Simulation summary

According to HSE06 on r2SCAN geometries, an O atom (bonded to 3 Ga; 2.64 Å from the defect) at an O vacancy (charge 0; the missing O was bonded to 2 In and 2 Ga; nearest metals Ga at 1.5 Å, In at 1.8 Å, In at 2.2 Å, Ga at 2.5 Å and Ga at 3.7 Å) in a-In-Ga-O (cation ratio In:Ga = 1:2) (remark: such values missed their lab check; a learned potential made the glass) has a ¹⁷O quadrupole coupling constant (C_Q) of 5.77 MHz.
According to r2SCAN meta-GGA, an O atom (bonded to 3 Ga; 3.15 Å from the defect) at interstitial H (charge +1; as a hydroxyl; nearest metals Ga at 2.4 Å, Ga at 2.5 Å, Ga at 2.5 Å, Zn at 3.0 Å and Ga at 3.1 Å) in a-Ga-Zn-O (cation ratio Ga:Zn = 5:1) (remark: such values missed their lab check; a learned potential made the glass) has a ¹⁷O quadrupole coupling constant (C_Q) of 6.52 MHz and an EFG asymmetry parameter η of 0.51.
According to LAK on r2SCAN geometries, an O atom (bonded to 2 Ga and 1 Zn; to 2 Ga without the defect; 3.13 Å from the defect) at interstitial H (charge -1; as H on metal; nearest metals Zn at 1.7 Å, Ga at 1.7 Å, Ga at 3.2 Å, Ga at 3.3 Å and Ga at 3.4 Å) in a-Ga-Zn-O (cation ratio Ga:Zn = 2:1) (remark: such values missed their lab check; a learned potential made the glass; usually not the lowest form at this charge; includes a lasting rearrangement of the glass) has a ¹⁷O quadrupole coupling constant (C_Q) of 4.97 MHz.
At the r2SCAN meta-GGA level, an O atom (bonded to 3 In; 3.85 Å from the defect) at an O vacancy (charge +2; the missing O was bonded to 3 In; nearest metals In at 1.8 Å, In at 2.1 Å, In at 2.5 Å, In at 3.3 Å and Ga at 3.3 Å) in amorphous In-Ga oxide (In:Ga = 2:1) (remark: such values missed their lab check; a learned potential made the glass; includes a lasting rearrangement of the glass) shows a ¹⁷O quadrupole coupling constant (C_Q) of 5.79 MHz and an EFG asymmetry parameter η of 0.18.
At the LAK on r2SCAN geometries level, an O atom (bonded to 4 Zn; 3.08 Å from the defect) at interstitial H (charge -1; as a hydroxyl; nearest metals Zn at 2.4 Å, Zn at 2.7 Å, Zn at 2.7 Å, In at 2.8 Å and In at 2.9 Å) in amorphous In-Zn oxide (In:Zn = 2:1) (remark: such values missed their lab check; a learned potential made the glass; it may ionize in a larger cell; metals trap two of the electrons, and in HSE06 such forms are almost never as stable as charge +1; includes a lasting rearrangement of the glass) shows a ¹⁷O quadrupole coupling constant (C_Q) of -2.38 MHz.
According to HSE06 on r2SCAN geometries, an O atom (bonded to 1 In, 1 Ga and 1 Zn; 2.84 Å from the defect) at an O vacancy with one H 3.5 Å away (charge -1; as H on metal; the missing O was bonded to 3 In and 1 Zn; the metals nearest to the vacant site are Zn at 1.5 Å, Zn at 1.7 Å, Zn at 1.8 Å, Zn at 2.4 Å and Zn at 3.2 Å) in InGaZnO4 (amorphous) (remark: such values missed their lab check; a learned potential made the glass; metals trap two of the electrons, and in HSE06 such forms are almost never as stable as charge +1; includes a lasting rearrangement of the glass) has a ¹⁷O quadrupole coupling constant (C_Q) of -3.79 MHz.
According to LAK on r2SCAN geometries, an O atom (bonded to 4 Zn; 2.92 Å from the defect) at an O vacancy (charge +2; the missing O was bonded to 1 In, 1 Ga and 2 Zn; nearest metals Zn at 2.1 Å, Zn at 2.3 Å, In at 2.4 Å, Ga at 2.4 Å and Zn at 3.3 Å) in amorphous In-Ga-Zn oxide (In:Ga:Zn = 2:1:3) (remark: such values missed their lab check; a learned potential made the glass) has a ¹⁷O quadrupole coupling constant (C_Q) of -2.52 MHz.
At the r2SCAN meta-GGA level, an O atom (bonded to 1 In and 2 Ga; 3.95 Å from the defect) at interstitial H (charge +1; as a hydroxyl; nearest metals Ga at 2.3 Å, In at 2.5 Å, In at 2.5 Å, Ga at 2.6 Å and Ga at 2.8 Å) in In-Ga-Zn oxide (amorphous, 1:4:1 metal atomic ratio) (remark: such values missed their lab check; a learned potential made the glass) shows a ¹⁷O quadrupole coupling constant (C_Q) of 5.34 MHz and an EFG asymmetry parameter η of 0.39.
According to HSE06 on r2SCAN geometries, an O atom (bonded to 1 Ga and 2 Zn; 3.18 Å from the defect) at an O vacancy holding one H (charge -1; as H on metal; the missing O was bonded to 5 Zn; nearest metals Zn at 2.0 Å, Zn at 2.0 Å, Zn at 2.2 Å, Zn at 2.4 Å and Zn at 2.5 Å) in a-Ga-Zn-O (cation ratio Ga:Zn = 1:5) (remark: such values missed their lab check; a learned potential made the glass; it may ionize in a larger cell; metals trap two of the electrons, and in HSE06 such forms are almost never as stable as charge +1) has a ¹⁷O quadrupole coupling constant (C_Q) of 4.74 MHz.
According to HSE06 on r2SCAN geometries, an O atom (bonded to 1 In, 1 Ga and 1 Zn; 2.20 Å from the defect) at interstitial H (charge +1; as a hydroxyl; nearest metals Ga at 2.5 Å, Ga at 2.5 Å, Zn at 2.9 Å, In at 3.0 Å and In at 4.0 Å) in amorphous In-Ga-Zn oxide (In:Ga:Zn = 1:2:1) (remark: such values missed their lab check; a learned potential made the glass; includes a lasting rearrangement of the glass) has a ¹⁷O quadrupole coupling constant (C_Q) of 4.70 MHz.
At the HSE06 on r2SCAN geometries level, an O atom (bonded to 4 Zn; 3.66 Å from the defect) at an O vacancy (charge 0; the missing O was bonded to 1 In and 3 Zn; nearest metals Zn at 1.7 Å, Zn at 1.9 Å, Zn at 2.0 Å, In at 2.6 Å and Zn at 3.1 Å) in a-In-Zn-O (cation ratio In:Zn = 1:5) (remark: such values missed their lab check; a learned potential made the glass; it may ionize in a larger cell; the sign means little, as η is near 1) shows a ¹⁷O quadrupole coupling constant (C_Q) of 2.82 MHz.
According to LAK on r2SCAN geometries, an O atom (of a hydroxyl; neighbours In at 2.12 Å (which has 5 O), In at 2.21 Å (6 O); H at 0.993 Å; 0.99 Å from the defect) at interstitial H (charge +1; as a hydroxyl; nearest metals In at 2.6 Å, In at 2.7 Å, In at 2.8 Å, In at 2.9 Å and In at 3.1 Å) in a-In-Zn-O (cation ratio In:Zn = 5:1) (remark: such values missed their lab check; a learned potential made the glass; the sign means little, as η is near 1) has a ¹⁷O quadrupole coupling constant (C_Q) of -5.20 MHz and an EFG asymmetry parameter η of 0.99.
According to HSE06 on r2SCAN geometries, an O atom (bonded to 2 Ga and 1 Zn; 3.75 Å from the defect) at an O vacancy holding one H (charge -1; as H on metal; the missing O was bonded to 2 Ga and 1 Zn; nearest metals Ga at 1.4 Å, Ga at 2.0 Å, Zn at 2.0 Å, Ga at 3.3 Å and Ga at 3.5 Å) in a-Ga-Zn-O (cation ratio Ga:Zn = 1:1) (remark: such values missed their lab check; a learned potential made the glass; metals trap two of the electrons; includes a lasting rearrangement of the glass) has a ¹⁷O quadrupole coupling constant (C_Q) of 5.60 MHz.
According to r2SCAN meta-GGA, an O atom (bonded to 3 In; 3.08 Å from the defect) at an O vacancy (charge 0; the missing O was bonded to 4 In; nearest metals In at 1.7 Å, In at 2.1 Å, In at 2.1 Å, In at 2.3 Å and Ga at 3.3 Å) in In-Ga-Zn oxide (amorphous, 3:2:1 metal atomic ratio) (remark: such values missed their lab check; a learned potential made the glass) has a ¹⁷O quadrupole coupling constant (C_Q) of 5.88 MHz and an EFG asymmetry parameter η of 0.47.
According to HSE06 on r2SCAN geometries, an O atom (bonded to 1 In and 2 Ga; 3.45 Å from the defect) at interstitial H (charge +1; as a hydroxyl; nearest metals In at 2.6 Å, In at 2.6 Å, In at 3.0 Å, In at 3.4 Å and In at 3.4 Å) in a-In-Ga-O (cation ratio In:Ga = 1:1) (remark: such values missed their lab check; a learned potential made the glass) has a ¹⁷O quadrupole coupling constant (C_Q) of 6.95 MHz.